Sm2Au2In [Cmmm] / MACE-MPA-0 (machine-learned potential) / shear modulus (Hill average) 28.33 GPa / Young's modulus (Hill average) 74.02 GPa / Poisson's ratio (Hill average) 0.306 / longitudinal speed of sound in a polycrystal 3.081 km/s / transverse speed of sound in a polycrystal 1.628 km/s / elastic Debye temperature 184.9 K